Computed values

formula, space group, functional, remark, formation energy [eV per atom]
BaTiSe3, I4/mcm, DFT (r2SCAN), -, -1.7
Au6MgTa, "P4/mmm, No. 123", BLYP, -, -0.1
Mg5RhCu, P4/mmm, DFT-PBEsol, -, -0.1
Cu5Hg, "P-62m, No. 189", WC, doubtful: it includes the strain energy of another functional's geometry, 0.1
Ni2PbV, "P21/m, No. 11", DFT-PBEsol, -, 0.1
GeRu3Si2Ti3, "P-6, No. 174", hybrid DFT (HSE06), doubtful: it includes the strain energy of another functional's geometry, -0.9
BaBi2Si, "Cmcm, No. 63", DFT-PBEsol, -, -0.3
Hf4S9SnTe, "P3m1, No. 156", rev-vdW-DF2, -, -1.4
Sn3Zn2CdS3Se3, Cm, hybrid DFT (HSE06), -, -0.5
As4Zr3, "I-43d, No. 220", DFT (r2SCAN), -, -1.1
C2NbSi, "R3m, No. 160", rev-vdW-DF2, -, 0.4
zinc polonide (ZnPo), "P63mc, No. 186", PET-MAD-S 1.6 (machine-learned potential), -, -0.3